{"formula": "Si dangling-bond site backed by three C and substituted with N, near the SiO2/4H-SiC(11-20) interface", "case": "0.8 Å into the 4H-SiC from interface 2", "xc": "DFT (r2SCAN)", "remark": "one site in one model; one charge is only metastable; the same calculation in HSE06 missed its lab check", "transition level above valence band of 4H-SiC (0/-1) [eV]": 2.72, "transition level above valence band of 4H-SiC (0/-2) [eV]": 2.80, "transition level above valence band of 4H-SiC (-1/-2) [eV]": 2.88}